Computed values

crystal & symmetry & theory & elastic shear modulus [GPa] & elastic modulus (E) [GPa] & Poisson's ratio ν & ρ [g/cc] & incompressibility K [GPa] & universal elastic anisotropy (AU) \\
\hline
hexagonal LaPd2In & P6_3/mmc & r2SCAN & 30.8 & 82.8 & 0.34 & 8.76 & 86.6 & 0.09 \\
hexagonal BaRh3Zn2 & P6/mmm & r2SCAN & 50.2 & 132 & 0.31 & 8.84 & 118 & 0.08 \\